Simulation summary

r2SCAN with HSE06's shift predicts that Si25.4Al11.1Ba3.2O39.2N21.1 glass (remark: a learned potential made the glass) has a calculated Tauc band gap of 5.16 eV and a n (λ = 633 nm) of 1.729.
r2SCAN with HSE06's shift predicts that amorphous Hf54Zr32Si14 oxide (remark: a learned potential made the glass) has a calculated Tauc band gap of 5.25 eV and a n (λ = 633 nm) of 2.045.